Calculated properties

- C20H14N2O2 (space group P21/c): r2SCAN+rVV10 electron DOS mass m_de 5.8 m0, N_C (300 K) 3.5e+20 cm^-3, ΔE to next CB 0.00 eV, effective mass of a hole (m*_h) 3.3 m0, DOS effective mass m*_DOS (holes) 7.7 m0, N_v at 300 K 5.3e+20 cm^-3
- KAgScCl5 (space group C2/c): r2SCAN+rVV10 electron DOS mass m_de 2.0 m0, N_C (300 K) 6.9e+19 cm^-3, ΔE to next CB 0.17 eV, effective mass of a hole (m*_h) 4.8 m0, DOS effective mass m*_DOS (holes) 3.7 m0, N_v at 300 K 1.8e+20 cm^-3
- CdBrCl (space group R3m, no. 160): r2SCAN+rVV10 electron DOS mass m_de 0.33 m0, N_C (300 K) 4.8e+18 cm^-3, ΔE to next CB 2.53 eV, effective mass of a hole (m*_h) 2.7 m0, DOS effective mass m*_DOS (holes) 5.9 m0, N_v at 300 K 3.6e+20 cm^-3
- RbGaThBr6 (space group P-31c, no. 163): r2SCAN+rVV10 electron DOS mass m_de 27 m0, N_C (300 K) 3.6e+21 cm^-3, ΔE to next CB 0.00 eV, effective mass of a hole (m*_h) 19 m0, DOS effective mass m*_DOS (holes) 20 m0, N_v at 300 K 2.2e+21 cm^-3
- ErY3S6 (space group R-3, no. 148): r2SCAN+rVV10 electron DOS mass m_de 4.6 m0, N_C (300 K) 2.5e+20 cm^-3, ΔE to next CB 0.00 eV, effective mass of a hole (m*_h) 1.2 m0, DOS effective mass m*_DOS (holes) 1.9 m0, N_v at 300 K 6.4e+19 cm^-3
- CaSbF5 (space group Cc): r²SCAN electron DOS mass m_de 1.7 m0, N_C (300 K) 5.7e+19 cm^-3, ΔE to next CB 0.76 eV, effective mass of a hole (m*_h) 5.8 m0, DOS effective mass m*_DOS (holes) 16 m0, N_v at 300 K 1.7e+21 cm^-3
- Lu3SCl7 (space group P3m1, no. 156): r2SCAN+rVV10 electron DOS mass m_de 2.2 m0, N_C (300 K) 8.2e+19 cm^-3, ΔE to next CB 0.00 eV, effective mass of a hole (m*_h) 8.6 m0, DOS effective mass m*_DOS (holes) 12 m0, N_v at 300 K 1e+21 cm^-3
- Li3Cu3Ta2S8 (space group I222, no. 23): r²SCAN electron DOS mass m_de 4.1 m0, N_C (300 K) 2.1e+20 cm^-3, ΔE to next CB 0.03 eV, effective mass of a hole (m*_h) 2.6 m0, DOS effective mass m*_DOS (holes) 5.4 m0, N_v at 300 K 3.1e+20 cm^-3
- Ca2AlNbO6 (space group C2/m, no. 12): r²SCAN electron DOS mass m_de 1.8 m0, N_C (300 K) 6.1e+19 cm^-3, ΔE to next CB 0.10 eV, effective mass of a hole (m*_h) 1.8 m0, DOS effective mass m*_DOS (holes) 3.6 m0, N_v at 300 K 1.7e+20 cm^-3
- LiBaCoF6 (space group P21/c, no. 14): r2SCAN+U electron DOS mass m_de 41 m0, N_C (300 K) 6.7e+21 cm^-3, separation between the lowest conduction band and the next one of the same spin 0.00 eV, effective mass of a hole (m*_h) 43 m0, DOS effective mass m*_DOS (holes) 19 m0, N_v at 300 K 2.1e+21 cm^-3
- KBiGeO4 (space group P21/m, no. 11): r²SCAN electron DOS mass m_de 2.3 m0, N_C (300 K) 8.7e+19 cm^-3, ΔE to next CB 0.00 eV, effective mass of a hole (m*_h) 3.8 m0, DOS effective mass m*_DOS (holes) 9.0 m0, N_v at 300 K 6.7e+20 cm^-3
- NaAlSe2 (space group C2/c, no. 15): r²SCAN electron DOS mass m_de 0.24 m0, N_C (300 K) 3e+18 cm^-3, ΔE to next CB 0.22 eV, effective mass of a hole (m*_h) 1.8 m0, DOS effective mass m*_DOS (holes) 3.3 m0, N_v at 300 K 1.5e+20 cm^-3
- Na4Pa3NbN8 (space group R-3m): r²SCAN electron DOS mass m_de 11 m0, N_C (300 K) 9.6e+20 cm^-3, ΔE to next CB 0.01 eV, effective mass of a hole (m*_h) 0.83 m0, DOS effective mass m*_DOS (holes) 1.7 m0, N_v at 300 K 5.7e+19 cm^-3
- AgAlGeSe4 (space group I-4): r2SCAN+rVV10 electron DOS mass m_de 0.62 m0, N_C (300 K) 1.2e+19 cm^-3, ΔE to next CB 1.20 eV, effective mass of a hole (m*_h) 1.5 m0, DOS effective mass m*_DOS (holes) 4.3 m0, N_v at 300 K 2.2e+20 cm^-3
- MgGe(SO4)3 (space group R3c, no. 161): r²SCAN electron DOS mass m_de 0.46 m0, N_C (300 K) 7.9e+18 cm^-3, ΔE to next CB 2.97 eV, effective mass of a hole (m*_h) 9.7 m0, DOS effective mass m*_DOS (holes) 13 m0, N_v at 300 K 1.1e+21 cm^-3
- C10H8O6Zn (space group C2/c, no. 15): r2SCAN+rVV10 electron DOS mass m_de 10 m0, N_C (300 K) 8.4e+20 cm^-3, ΔE to next CB 0.00 eV, effective mass of a hole (m*_h) 11 m0, DOS effective mass m*_DOS (holes) 11 m0, N_v at 300 K 9.7e+20 cm^-3
- KMnCrF6 (space group P-31c, no. 163): r2SCAN+U electron DOS mass m_de 20 m0, N_C (300 K) 2.3e+21 cm^-3, separation between the lowest conduction band and the next one of the same spin 0.00 eV, absolute energy difference between the majority- and minority-spin conduction band edges 0.86 eV, DOS effective mass m*_DOS (holes) 32 m0, N_v at 300 K 4.4e+21 cm^-3
- Cs4RbNaSb2 (space group P-6m2, no. 187): r2SCAN+rVV10 electron DOS mass m_de 0.19 m0, N_C (300 K) 2.1e+18 cm^-3, ΔE to next CB 1.50 eV, effective mass of a hole (m*_h) 3.3 m0, DOS effective mass m*_DOS (holes) 5.5 m0, N_v at 300 K 3.3e+20 cm^-3
- CsK2VCl6 (space group R3, no. 146): r2SCAN+U+rVV10 electron DOS mass m_de 6.3 m0, N_C (300 K) 3.9e+20 cm^-3, separation between the lowest conduction band and the next one of the same spin 1.47 eV, absolute energy difference between the majority- and minority-spin conduction band edges 1.19 eV, effective mass of a hole (m*_h) 26 m0, DOS effective mass m*_DOS (holes) 15 m0
- CsCl-type barium telluride: r2SCAN+rVV10 electron DOS mass m_de 0.74 m0, N_C (300 K) 1.6e+19 cm^-3, ΔE to next CB 0.00 eV, effective mass of a hole (m*_h) 0.33 m0, DOS effective mass m*_DOS (holes) 0.90 m0, N_v at 300 K 2.1e+19 cm^-3
- Cs2UI5Br (space group Cm, no. 8): r2SCAN+U electron DOS mass m_de 14 m0, N_C (300 K) 1.4e+21 cm^-3, separation between the lowest conduction band and the next one of the same spin 0.00 eV, effective mass of a hole (m*_h) 4.4 m0, DOS effective mass m*_DOS (holes) 6.4 m0, N_v at 300 K 4.1e+20 cm^-3
- Rb2TcCl2F4 (space group C2/m): r²SCAN electron DOS mass m_de 26 m0, N_C (300 K) 3.2e+21 cm^-3, separation between the lowest conduction band and the next one of the same spin 0.00 eV, effective mass of a hole (m*_h) 23 m0, DOS effective mass m*_DOS (holes) 17 m0, N_v at 300 K 1.8e+21 cm^-3
- CrV2O7 (space group Pa-3, no. 205): r2SCAN+U electron DOS mass m_de 3.9 m0, N_C (300 K) 1.9e+20 cm^-3, separation between the lowest conduction band and the next one of the same spin 0.00 eV, absolute energy difference between the majority- and minority-spin conduction band edges 1.27 eV, effective mass of a hole (m*_h) 5.2 m0, DOS effective mass m*_DOS (holes) 13 m0
- C15H9NO4 (space group P-1): r2SCAN+rVV10 electron DOS mass m_de 5.0 m0, N_C (300 K) 2.8e+20 cm^-3, ΔE to next CB 0.02 eV, effective mass of a hole (m*_h) 7.6 m0, DOS effective mass m*_DOS (holes) 7.9 m0, N_v at 300 K 5.6e+20 cm^-3
- Rb5PaSe5 (space group C2/m, no. 12): r2SCAN+rVV10 electron DOS mass m_de 28 m0, N_C (300 K) 3.7e+21 cm^-3, ΔE to next CB 0.05 eV, effective mass of a hole (m*_h) 5.5 m0, DOS effective mass m*_DOS (holes) 13 m0, N_v at 300 K 1.1e+21 cm^-3
- CdZn4Se4S (space group Imm2, no. 44): r²SCAN electron DOS mass m_de 0.13 m0, N_C (300 K) 1.2e+18 cm^-3, ΔE to next CB 1.93 eV, effective mass of a hole (m*_h) 0.71 m0, DOS effective mass m*_DOS (holes) 1.3 m0, N_v at 300 K 3.9e+19 cm^-3
- Cs2KCa2Br7 (space group I4/mmm, no. 139): r2SCAN+rVV10 electron DOS mass m_de 0.38 m0, N_C (300 K) 6e+18 cm^-3, ΔE to next CB 0.31 eV, effective mass of a hole (m*_h) 4.8 m0, DOS effective mass m*_DOS (holes) 9.9 m0, N_v at 300 K 7.8e+20 cm^-3
- K3Tl(SeO4)2 (space group P-3m1, no. 164): r²SCAN electron DOS mass m_de 0.58 m0, N_C (300 K) 1.1e+19 cm^-3, ΔE to next CB 1.34 eV, effective mass of a hole (m*_h) 3.6 m0, DOS effective mass m*_DOS (holes) 5.4 m0, N_v at 300 K 3.1e+20 cm^-3
- BaY2Ge3O10 (space group P21/m): r²SCAN electron DOS mass m_de 0.47 m0, N_C (300 K) 8.1e+18 cm^-3, ΔE to next CB 0.86 eV, effective mass of a hole (m*_h) 9.9 m0, DOS effective mass m*_DOS (holes) 9.1 m0, N_v at 300 K 6.9e+20 cm^-3
- FeSnF6·6H2O (space group R-3, no. 148): r2SCAN+U+rVV10 electron DOS mass m_de 0.53 m0, N_C (300 K) 9.7e+18 cm^-3, separation between the lowest conduction band and the next one of the same spin 1.55 eV, absolute energy difference between the majority- and minority-spin conduction band edges 0.04 eV, DOS effective mass m*_DOS (holes) 26 m0, N_v at 300 K 3.3e+21 cm^-3
- ErPS (space group Pnma, no. 62): r²SCAN electron DOS mass m_de 0.92 m0, N_C (300 K) 2.2e+19 cm^-3, ΔE to next CB 0.00 eV, effective mass of a hole (m*_h) 0.43 m0, DOS effective mass m*_DOS (holes) 1.2 m0, N_v at 300 K 3.1e+19 cm^-3
- P2N6H10S (space group P21/c): r2SCAN+rVV10 electron DOS mass m_de 0.47 m0, N_C (300 K) 8e+18 cm^-3, ΔE to next CB 0.72 eV, effective mass of a hole (m*_h) 5.3 m0, DOS effective mass m*_DOS (holes) 5.7 m0, N_v at 300 K 3.5e+20 cm^-3